DFT results

r2SCAN+U predicts that CaFe2O3 (No. 59) has a mass per unit volume of 4.80 g/cm^3 and an energy relative to the most stable decomposition products of 31 meV atom⁻¹.
r2SCAN+U predicts that Cs3FeI3Br2F (No. 7) has a mass per unit volume of 4.12 g/cm^3 and an energy relative to the most stable decomposition products of 74 meV atom⁻¹.
r2SCAN gives LaTiN2 (No. 129) a mass per unit volume of 6.21 g/cm^3, an energy relative to the most stable decomposition products of 56 meV atom⁻¹, a crystal binding energy relative to isolated atoms of 6.23 eV per atom and a density of states at the Fermi energy of 0.33 per eV per atom.
r2SCAN predicts that AgCuF4 (P21) has a mass per unit volume of 5.25 g/cm^3, an energy relative to the most stable decomposition products of 28 meV atom⁻¹ and a crystal binding energy relative to isolated atoms of 3.25 eV per atom.
r2SCAN+rVV10 predicts that SrAuSb (No. 187) has a mass per unit volume of 7.99 g/cm^3, an energy relative to the most stable decomposition products of 41 meV atom⁻¹, a crystal binding energy relative to isolated atoms of 3.81 eV per atom and a density of states at the Fermi energy of 0.23 per eV per atom.
r2SCAN+U predicts that CoI2O8 (Ama2) has a mass per unit volume of 4.88 g/cm^3 and an energy relative to the most stable decomposition products of 197 meV atom⁻¹.
r2SCAN predicts that InAlO (No. 143) has a mass per unit volume of 5.49 g/cm^3, an energy relative to the most stable decomposition products of 78 meV atom⁻¹, a crystal binding energy relative to isolated atoms of 4.70 eV per atom and a density of states at the Fermi energy of 0.20 per eV per atom.
r2SCAN gives Tb2Tc2O7 (No. 227) a mass per unit volume of 7.73 g/cm^3 and an energy relative to the most stable decomposition products of -53 meV atom⁻¹.
r2SCAN predicts that GaSi (R-3m) has a mass per unit volume of 3.76 g/cm^3, an energy relative to the most stable decomposition products of 114 meV atom⁻¹, a crystal binding energy relative to isolated atoms of 3.64 eV per atom and a density of states at the Fermi energy of 0.23 per eV per atom.
r2SCAN predicts that HfGe2N4 (No. 91) has a mass per unit volume of 8.14 g/cm^3, an energy relative to the most stable decomposition products of 211 meV atom⁻¹ and a crystal binding energy relative to isolated atoms of 5.28 eV per atom.
r2SCAN gives Pt2TiGe (No. 194) a mass per unit volume of 13.17 g/cm^3, an energy relative to the most stable decomposition products of 135 meV atom⁻¹, a crystal binding energy relative to isolated atoms of 5.72 eV per atom and a density of states at the Fermi energy of 0.78 per eV per atom.
r2SCAN gives WRu3 (No. 194) a mass per unit volume of 14.40 g/cm^3, an energy relative to the most stable decomposition products of -3 meV atom⁻¹, a crystal binding energy relative to isolated atoms of 6.77 eV per atom and a density of states at the Fermi energy of 1.00 per eV per atom.
r2SCAN predicts that CaFe8As25 (Pm-3) has a mass per unit volume of 6.76 g/cm^3, a crystal binding energy relative to isolated atoms of 3.38 eV per atom and a density of states at the Fermi energy of 0.292 per eV per atom.
r2SCAN predicts that Ca2SnSiTe6 (No. 62) has a mass per unit volume of 4.31 g/cm^3, an energy relative to the most stable decomposition products of 149 meV atom⁻¹ and a crystal binding energy relative to isolated atoms of 3.29 eV per atom.
r2SCAN gives LiMnOs3 (No. 12) a mass per unit volume of 14.44 g/cm^3, an energy relative to the most stable decomposition products of 59 meV atom⁻¹, a crystal binding energy relative to isolated atoms of 5.82 eV per atom and a density of states at the Fermi energy of 0.50 per eV per atom.
r2SCAN+rVV10 gives Sc2SbTe3 (No. 99) a mass per unit volume of 5.95 g/cm^3, an energy relative to the most stable decomposition products of 234 meV atom⁻¹, a crystal binding energy relative to isolated atoms of 4.09 eV per atom and a density of states at the Fermi energy of 0.37 per eV per atom.
r2SCAN gives Zr6AlGe (F4132) a mass per unit volume of 6.43 g/cm^3, an energy relative to the most stable decomposition products of 133 meV atom⁻¹, a crystal binding energy relative to isolated atoms of 5.53 eV per atom and a density of states at the Fermi energy of 0.82 per eV per atom.
r2SCAN+rVV10 predicts that TiWO5 (No. 14) has a mass per unit volume of 6.67 g/cm^3, an energy relative to the most stable decomposition products of 17 meV atom⁻¹ and a crystal binding energy relative to isolated atoms of 6.70 eV per atom.
BEEF-vdW predicts that LiBC7 (No. 62) has a mass per unit volume of 2.03 g/cm^3 and an energy relative to the most stable decomposition products of 63 meV atom⁻¹.
r2SCAN gives Ba2Mn3CuAs3Te (No. 129) a mass per unit volume of 5.87 g/cm^3, an energy relative to the most stable decomposition products of 64 meV atom⁻¹ and a crystal binding energy relative to isolated atoms of 3.80 eV per atom.
r2SCAN predicts that CsAgI2 (No. 140) has a mass per unit volume of 5.07 g/cm^3, an energy relative to the most stable decomposition products of 23 meV atom⁻¹ and a crystal binding energy relative to isolated atoms of 2.56 eV per atom.
r2SCAN gives NaNbO3 (No. 194) a mass per unit volume of 3.95 g/cm^3, an energy relative to the most stable decomposition products of 528 meV atom⁻¹, a crystal binding energy relative to isolated atoms of 5.42 eV per atom and a density of states at the Fermi energy of 0.12 per eV per atom. Measurements on NaNbO3 (orthorhombic, Pbcm) find a density of 4.55 g/cm³.
r2SCAN predicts that SrZr2O5 (No. 65) has a mass per unit volume of 5.17 g/cm^3 and a crystal binding energy relative to isolated atoms of 6.96 eV per atom.
r2SCAN gives Ba2CaRuSb3 (No. 63) a mass per unit volume of 5.51 g/cm^3, an energy relative to the most stable decomposition products of 331 meV atom⁻¹, a crystal binding energy relative to isolated atoms of 3.57 eV per atom and a density of states at the Fermi energy of 0.30 per eV per atom.